DFT results

DySi3O (space group P-3m1)
functional: r²SCAN+rVV10
remark: 4f moments left out
magnetization M: 0.00 μB/atom

PdGa₂Te₄ (space group I4/m)
functional: r²SCANh
magnetization M: 0.00 μB/atom

CrBO3 (space group R-3c)
functional: r²SCAN+U
remark: the magnetic order is undecided
magnetization M: 0.60 μB/atom

NiAs-type beryllium selenide
functional: HSE06 hybrid DFT
magnetization M: 0.00 μB/atom

Sr₃Zr₂Ti(BO₃)₆ (space group P1̄)
functional: r2SCAN meta-GGA
magnetization M: 0.00 μB/atom

nickel tantalate (space group Pbcn)
functional: r²SCAN+U
magnetization M: 0.00 μB/atom

scheelite-type strontium molybdate(VI)
functional: r²SCAN+U
magnetization M: 0.00 μB/atom

Cu₄GeO₄ (space group I4̄m2)
functional: r²SCAN+U
magnetization M: 0.00 μB/atom

indium(II) sulfide (space group R3m)
functional: r²SCAN+rVV10
magnetization M: 0.00 μB/atom

Be₃Ti₄N₆ (space group P6̄m2)
functional: r2SCAN meta-GGA
magnetization M: 0.00 μB/atom

LiAgIn₂Te₄ (space group I4̄)
functional: r2SCAN meta-GGA
magnetization M: 0.00 μB/atom

Bi2ZrO4F2 (space group I4/mmm)
functional: HSE06 hybrid DFT
magnetization M: 0.00 μB/atom

Fe3Rh2 (space group R-3m)
functional: r2SCAN meta-GGA
magnetization M: 2.25 μB/atom
expt.: Fe0.6Rh0.4 (alloy): saturation moment per atom = 2.26 μB (0 K)

lead(II) telluride (space group Cmcm)
functional: rev-vdW-DF2
magnetization M: 0.00 μB/atom

Mg₃HgPo₄ (space group P4̄3m)
functional: r²SCAN+rVV10
magnetization M: 0.00 μB/atom

Li5Al3B2Te10 (space group P1)
functional: B3LYP
magnetization M: 0.00 μB/atom

InWO₄ (space group Pmn2₁)
functional: r2SCAN meta-GGA
magnetization M: 0.00 μB/atom

CsCl₃ (space group P6₃/mmc)
functional: HSE06+D3
magnetization M: 0.00 μB/atom

Ba6CoSc2Ta3O18 (space group R-3m)
functional: r²SCAN+rVV10
magnetization M: 0.00 μB/atom

lepidocrocite-type vanadium(III) oxyhydroxide (space group Cmc2₁)
functional: r²SCAN+rVV10
magnetization M: 0.00 μB/atom

AgGeSbO₅ (space group Pna2₁)
functional: r2SCAN meta-GGA
magnetization M: 0.00 μB/atom

Li6BP(PO4)2 (space group Pm)
functional: r²SCAN+rVV10
magnetization M: 0.00 μB/atom

ScTiPd₃ (space group I4mm)
functional: r2SCAN meta-GGA
magnetization M: 0.00 μB/atom

alpha-LaS2 (space group P21/c)
functional: r²SCAN+rVV10
magnetization M: 0.00 μB/atom